Simulation summary

* gaseous VCl, name: vanadium monochloride: CCSD(T)//ωB97X-D3(BJ) (remark: not checked against measurements; not a one-electron transition, so may not be a spectrum's first strong band) vertical ionization energy 7.44 eV